First-principles data

* C2H6Cd (space group #14): HSE06+D3 calculated smallest direct gap 4.979 eV
* C8H5ClN4 (space group P-1), +0.5% biaxial strain in the (001) plane: HSE06+D3(BJ) calculated smallest direct gap 3.983 eV